{"formula": "ZnO", "sg": "R3m", "xc": "DFT-r2SCAN", "density [g/cm³]": 5.685, "mean distance to the nearest neighbour [Å]": 1.976, "lattice constant a [Å]": 3.236, "lattice constant c [Å]": 23.59, "mean distance from the Zn site to its 4 nearest neighbours [Å]": 1.976, "measured": "ZnO (hexagonal, P63mc): density = 5.7 g/cm³ (293 K)"}
{"formula": "Mo6BGe2", "sg": "P-31m", "xc": "PET-MAD-S 1.6 (machine-learned potential)", "volume [Å³ per atom]": 16}
{"formula": "B6As3PSb2", "sg": "P1", "xc": "AFQMC", "cohesive energy [eV/atom]": 4.520}
{"formula": "InGa2P3", "sg": "I-4m2", "case": "at 4 GPa", "xc": "DFT (LDA)", "calculated band gap [eV]": 1.3}